{"formula": "the Σ11 (113)[1-10] symmetric tilt grain boundary in CsCl-type NiAl", "xc": "r2SCAN", "shortest aluminum-aluminum distance [Å]": 2.63, "shortest Al-Ni contact [Å]": 2.30, "shortest nickel-nickel distance [Å]": 2.44}
{"formula": "the Σ7 (321)[-111] symmetric tilt grain boundary in fcc Al", "xc": "r2SCAN", "shortest aluminum-aluminum distance [Å]": 2.61}
{"formula": "the Σ39 (752)[-111] symmetric tilt grain boundary in CsCl-type RuAl", "xc": "r2SCAN", "shortest aluminum-aluminum distance [Å]": 2.52, "shortest Al-Ru contact [Å]": 2.38, "shortest ruthenium-ruthenium distance [Å]": 2.33}
{"formula": "Σ41 (443)[1-10] symmetric tilt grain boundary in CsCl-type IrAl", "xc": "r2SCAN", "remark": "may depend on the cell's size", "shortest aluminum-aluminum distance [Å]": 2.43, "shortest Al-Ir contact [Å]": 2.39, "shortest iridium-iridium distance [Å]": 2.67}
{"formula": "Σ83 (735)[11-2] symmetric tilt grain boundary in CsCl-type RhAl", "xc": "r2SCAN", "shortest aluminum-aluminum distance [Å]": 2.50, "shortest Al-Rh contact [Å]": 2.34, "shortest rhodium-rhodium distance [Å]": 2.69}
{"formula": "Σ9 (114)[1-10] symmetric tilt grain boundary in L12 Al3Sc", "xc": "r2SCAN", "shortest aluminum-aluminum distance [Å]": 2.65, "shortest Al-Sc contact [Å]": 2.77, "shortest scandium-scandium distance [Å]": 3.13}